Computed values

## K3ReClF6 (space group P4/mbm, #127)
r2SCAN and HSE06 results
remark: has imaginary modes
clamped-ion dielectric permittivity ε(∞): 2.15
refraction index: 1.47
birefringence magnitude: 0.022
optical reflectivity at photon energies below Eg: 0.036
αel: 13.3 Å³ per formula unit
highest LO frequency of the IR-active modes: 576 cm-1

## BaAl4Sb2O12 (space group I4/m, #87)
HSE results
clamped-ion dielectric permittivity ε(∞): 3.24
refraction index: 1.80
birefringence magnitude: 0.037
optical reflectivity at photon energies below Eg: 0.082
αel: 21.9 Å³ per formula unit

## MgV4O9 (space group P4/n, #85)
r2SCAN+U and HSE06 results
clamped-ion dielectric permittivity ε(∞): 3.84
ionic dielectric constant: 6.13
refraction index: 1.96
birefringence magnitude: 0.032
optical reflectivity at photon energies below Eg: 0.105
αel: 18.7 Å³ per formula unit

## ScTiSbO6 (space group P-31c, #163)
r²SCAN results
clamped-ion dielectric permittivity ε(∞): 4.77
ionic dielectric constant: 22.8
refraction index: 2.18
birefringence magnitude: 0.207
optical reflectivity at photon energies below Eg: 0.138
αel: 13.7 Å³ per formula unit

## Sr2GaVO6 (space group Fm-3m)
r²SCAN results
clamped-ion dielectric permittivity ε(∞): 5.67
ionic dielectric constant: 52.5
refraction index: 2.38
birefringence magnitude: 0.000
optical reflectivity at photon energies below Eg: 0.167
αel: 16.5 Å³ per formula unit

## SrCu2O4 (space group I41/a)
r²SCAN results
clamped-ion dielectric permittivity ε(∞): 7.87
ionic dielectric constant: 3.42
refraction index: 2.81
birefringence magnitude: 0.785
optical reflectivity at photon energies below Eg: 0.225
αel: 13.9 Å³ per formula unit

## Ba5Ga4Te4S7 (space group Imm2, #44)
HSE results
clamped-ion dielectric permittivity ε(∞): 5.73
refraction index: 2.39
birefringence magnitude: 0.250
optical reflectivity at photon energies below Eg: 0.169
αel: 86.0 Å³ per formula unit

## AlCr2VO6 (space group R3, #146)
HSE results
clamped-ion dielectric permittivity ε(∞): 4.76
refraction index: 2.18
birefringence magnitude: 0.014
optical reflectivity at photon energies below Eg: 0.138
αel: 12.6 Å³ per formula unit

## TiGeTe4 (space group Cmc2_1, #36)
r2SCAN and r2SCAN+rVV10 results
clamped-ion dielectric permittivity ε(∞): 16.9
ionic dielectric constant: 3.81
refraction index: 4.11
birefringence magnitude: 0.976
optical reflectivity at photon energies below Eg: 0.371
αel: 34.1 Å³ per formula unit

## HgZn2Se3 (space group Cc, #9)
HSE results
clamped-ion dielectric permittivity ε(∞): 7.03
refraction index: 2.65
birefringence magnitude: 0.032
optical reflectivity at photon energies below Eg: 0.205
αel: 23.3 Å³ per formula unit

## CuNb3O8 (space group P2_1/c, #14)
HSE results
clamped-ion dielectric permittivity ε(∞): 6.33
refraction index: 2.52
birefringence magnitude: 0.186
optical reflectivity at photon energies below Eg: 0.186
αel: 21.2 Å³ per formula unit

## In5S5Cl (space group P2_1/m, #11)
HSE results
clamped-ion dielectric permittivity ε(∞): 6.79
refraction index: 2.61
birefringence magnitude: 0.116
optical reflectivity at photon energies below Eg: 0.198
αel: 42.2 Å³ per formula unit